{"formula": "Ga3ZnCa(100)", "sg": "I4mm", "case": "film thickness 6.2 Å", "xc": "HSE06", "workfunction [eV]": 3.99}
{"formula": "TiZr2HfS8", "sg": "Pm", "case": "free-standing 2D crystal, 2 monolayers", "xc": "rVV10", "calculated direct gap E_g,dir [eV]": 0.676}
{"formula": "NbIr", "sg": "P4/mmm", "case": "Ta substituting for Nb, 1 in 16", "xc": "PBEsol", "electronic density of states near the Fermi level (within about 0.4 eV) [states/eV per atom]": 0.829}
{"formula": "TiRb2Cl4Br2", "sg": "I4/mmm", "xc": "PBEsol", "VRH shear modulus G [GPa]": 6.86, "modulus of elasticity (Hill average) [GPa]": 17.49, "elastic modulus C11 [GPa]": 23.69, "elastic modulus C12 [GPa]": 6.12, "elastic modulus C13 [GPa]": 9.60}
{"formula": "Ag5In4", "sg": "P-1", "case": "neutral Ag vacancy (next to 6 Ag and 6 In), 36-atom cell", "xc": "HSE06", "electronic density of states near the Fermi level (within about 0.4 eV) [states/eV per atom]": 0.298}
{"formula": "Ag4La5(010)", "sg": "C2/m", "case": "film thickness 4.0 Å", "xc": "r2SCAN+D3(BJ)+SOC", "electronic density of states near the Fermi level (within about 0.2 eV) [states/eV per atom]": 1.368}
{"formula": "FrKCl2", "sg": "R-3m", "case": "Na substituting for K, 1 in 7", "xc": "BEEF-vdW", "remark": "doubtful: it includes the strain energy of another functional's geometry", "substitutional energy [eV]": 0.64}
{"formula": "Pd2MnO6", "sg": "P-31m", "xc": "r2SCAN+rVV10", "elastic modulus C33 [GPa]": 50.43, "elastic modulus C44 [GPa]": 19.37, "highest spin moment of any atom [μ_B]": 2.876, "ν_VRH": 0.239}
{"formula": "HfCs2F4Cl2", "sg": "C2/m", "case": "neutral vacant Cl site (Va_Cl), periodic cell with 36 atoms", "xc": "PBEsol", "M_tot per cell [μ_B]": 1}
{"formula": "HgCaO2(11-20)", "sg": "R-3m", "case": "film thickness 3.6 Å", "xc": "r2SCAN+SOC", "EA [eV]": 2.37}
{"formula": "WTi2CaO8(100)", "sg": "C2/m", "case": "film thickness 7.0 Å", "xc": "HSE06", "average nearest-neighbor distance ⟨d_NN⟩ [Å]": 1.823, "vertical distance between the film's topmost and bottommost nuclei [Å]": 6.385, "closest atom–atom distance [Å]": 1.698}
{"formula": "Ti2TaW3N6", "sg": "Pmm2", "xc": "SCAN+rVV10", "electronic density of states near the Fermi level (within about 0.4 eV) [states/eV per atom]": 0.203}
{"formula": "Ti2Se3", "sg": "P2_1/m", "case": "neutral vacant Se site (Va_Se) (3-fold site), 30-site supercell, μ_Se at the Se-rich limit", "xc": "PBEsol", "E_f [eV]": 3.21}
{"formula": "ScPt2Si2", "sg": "P4/nmm", "xc": "HSE06", "electronic density of states near the Fermi level (within about 0.4 eV) [states/eV per atom]": 0.367}
{"formula": "Au2Ho(100)", "sg": "I4/mmm", "case": "film thickness 3.7 Å", "xc": "PBEsol+SOC", "workfunction [eV]": 4.13}
{"formula": "Al3Ga3Y2(10-11)", "sg": "R-3m", "case": "film thickness 10.4 Å", "xc": "optB86b-vdW", "remark": "doubtful: it includes the strain energy of another functional's geometry", "surface formation energy [J/m²]": 1.19}
{"formula": "CuAu(001)", "sg": "I4_1/amd", "case": "film thickness 12.0 Å", "xc": "PBEsol", "workfunction [eV]": 4.93}
{"formula": "Ru5Nb3B2", "sg": "P4/mbm", "case": "B-site P (P_B), 1 out of 8", "xc": "PBEsol", "electronic density of states near the Fermi level (within about 0.4 eV) [states/eV per atom]": 0.462}
{"formula": "double perovskite La2MgGeO6", "case": "Ge-site C (C_Ge), 1 out of 4", "xc": "HSE06", "cell parameter a [Å]": 5.523, "length of lattice vector c [Å]": 13.52, "average distance from the impurity site to the 6 nearest atoms [Å]": 2.029, "change in average atomic volume [%]": 2.017}
{"formula": "AuPd3La2Sb4", "sg": "P-4m2", "xc": "rMS-RPBEl", "electronic density of states near the Fermi level (within about 0.4 eV) [states/eV per atom]": 0.367}
{"formula": "Nb6ON5", "sg": "I4/mmm", "xc": "HSE06", "remark": "doubtful: it includes the strain energy of another functional's geometry", "mixing enthalpy with respect to Pm-3m NbO and Pm-3m NbN [meV/atom]": -76.01}
{"formula": "Pt9NbZr2", "sg": "P4/mmm", "case": "neutral Nb-on-Pt antisite defect (Nb_Pt) (site 2 of 4), periodic cell with 24 atoms", "xc": "TASK", "electronic density of states near the Fermi level (within about 0.4 eV) [states/eV per atom]": 0.485}
{"formula": "Nb2Ti3HfN6", "sg": "P4/mmm", "case": "Hf-site Na (Na_Hf), 1 out of 4", "xc": "PBEsol", "substitutional energy [eV]": 2.36}
{"formula": "TaNaOCl4", "sg": "C2/m", "case": "free-standing 2D crystal, 1-layer", "xc": "MACE-MPA-0+D3(BJ) (machine-learned potential)", "cleavage energy E_cl [J/m²]": 0.21}